GFN1-xTB (tight binding) predicts that Pt2TiS2Se4 in P-3m1, no. 164 (remark: doubtful: it relaxed to a cell whose proportions differ from the given one's by over 8%) has a density of states within about 0.4 eV of the Fermi level of 1.021 states/eV per atom. HSE06 predicts that a (110)-oriented surface of AgZrMg in P4/nmm, no. 129 (11.6 Å film) has a work function of 3.9 eV. PBEsol gives a (100)-oriented surface of Tl5LaS4 in C2/m, no. 12 (16.6 Å film) an electron affinity of 3.8 eV. HSE06 predicts that a (11-20)-oriented surface of Pt6Ba2SiAs in R-3m, no. 166 (13.4 Å film) has a work function of 4.2 eV. GW (G0W0 from HSE06) gives B4AsP3 in P-43m, no. 215 a median energy of the optical transitions of 7.176 eV. HSE06 gives MoTi2Sb in P4/mmm, no. 123 a calculated band gap of 0.0 eV. r²SCAN+rVV10 predicts that Co_{Ir} (next to 6 Ga and 7 Ir) in GaIr2 in P2/m, no. 10 (1 in 16) has a substitution energy of 0.5 eV. SevenNet-0 (machine-learned potential) gives Vac_{In}× in In3Ir2Sc3 in P-62m, no. 189 (24-atom cell, from the pure elements) a formation energy of 1.1 eV.